Computed values

Task: estimate the DFT (PBEsol) result for tetragonal Mn4NO (I4_1md) (remark: not the ground state).
Answer: lowest optical phonon at the zone centre (negative if imaginary) -52.51 cm⁻¹

Task: estimate the DFT (PBEsol) result for orthorhombic BeSiN2 (Pna2_1) (uniaxial strain ε = -2.4% along [010]).
Answer: lowest optical phonon at the zone centre (negative if imaginary) 289.1 cm⁻¹, mean electronic relative permittivity 4.600 and long-wavelength refractive index (mean over directions) 2.145